Computed values

BaPdSiGe2 in I4mm, +2.25% biaxial strain in the (001) plane | WC | near-Fermi-level density of states (DOS, window half-width ≈ 0.2 eV): 0.383 states/eV per atom
SnLaSr2O in P4/mmm, no. 123 | GGA-PBEsol | K0: 58 GPa
B5N3PAs in Imm2, no. 44 | r²SCAN (remark: doubtful) | direction-averaged hole mass mh (harmonic mean): 0.283 m0
Cr2VHfN2 in Amm2, no. 38, in the HfVMo2N2 lattice | v2-sregTM (remark: doubtful) | near-Fermi-level density of states (DOS, window half-width ≈ 0.2 eV): 0.806 states/eV per atom | spin polarization near the Fermi level: 11.48 % | largest single-site spin moment (m_max): 1.880 μB
Sn2NbTaZrHf in Ama2, no. 40 | BLYP (remark: doubtful: it includes the strain energy of another functional's geometry) | enthalpy of formation: -0.13 eV/atom
WMnB in P4/mbm, no. 127, in the MoWB lattice | GGA-PBEsol | vt (polycrystal): 3.053 km/s | ΘD (elastic): 437.7 K
Sr2IrPtSi2 in P-4m2 | rSCAN (remark: doubtful: it includes the strain energy of another functional's geometry) | enthalpy of formation: -0.79 eV/atom
InAl4P4Sb in Imm2 | r²SCAN | density: 3.382 g/cm3 | mean distance to the closest neighbouring atom: 2.430 Å | lattice constant a: 4.008 Å | lattice parameter b: 4.032 Å | lattice parameter c: 28.46 Å | mean distance between the antimony site and the 4 closest atoms: 2.667 Å
U2N2Te in I4/mmm, +5.4% shear strain between [100] and [001] | BEEF-vdW | near-Fermi-level density of states (DOS, window half-width ≈ 0.2 eV): 1.200 states/eV per atom | spin polarization near the Fermi level: 99.89 % | largest single-site spin moment (m_max): 1.951 μB
LaPdZn in Pnma, +2% uniaxial strain along [001] | HSE06 | near-Fermi-level density of states (DOS, window half-width ≈ 0.4 eV): 0.486 states/eV per atom | strain energy: 1.394 meV/atom | uniaxial normal stress (compression negative): 0.987 GPa
Al6Ti in C2/m, no. 12 | PET-OMAD-S (machine-learned potential) | K0: 87 GPa
IrFeV4Ta2 in Pm, no. 6, +1% uniaxial deformation along [010], cell otherwise fixed | GGA-PBEsol | near-Fermi-level density of states (DOS, window half-width ≈ 0.2 eV): 0.709 states/eV per atom | strain energy: 2.032 meV/atom | uniaxial normal stress (compression negative): 4.485 GPa
CdAu2SiSe3Te in Cm, no. 8, at 0.5 gigapascals | r²SCAN | VRH shear modulus G: 12.86 GPa | Hill Young's modulus EH: 34.11 GPa | Poisson's ratio (Voigt–Reuss–Hill average): 0.326 | longitudinal sound speed in the polycrystalline material: 2.636 km/s | vt (polycrystal): 1.339 km/s
GaNi6Ta in P4/mmm, no. 123 | LDA | near-Fermi-level density of states (DOS, window half-width ≈ 0.2 eV): 0.207 states/eV per atom
W2AlNaO8 in P-3m1, no. 164 | r²SCAN | mean atomic volume: 13.9 Å³/atom
Co5Mn3 in Pmm2, no. 25 | r²SCAN | net magnetic moment μ: 2.08 μB/atom